Q: What does HSE06 ΔSCF on r2SCAN+rVV10 geometries give for a surface Y atom (bonded to 5 O, and to Cl of the adsorbate; 1.3 Å below the adsorbate-free surface's top heavy atom; one of 2 alike) beside intact adsorbed MoO2Cl2 on bare bixbyite Y2O3(111) (coverage 0.52 per nm²) (remark: its lab check passed, but had no case like this; partly dissociated, with a bond stretched by over 18%; its calibration, in a metal, may not carry over; at best metastable, as a reacted form is lower; less sure for a transition metal in a compound)?
A: The Y 3d5/2 binding energy (referenced to the vacuum level of the adsorbate-free surface, calibrated to one measured line) is 161.16 eV.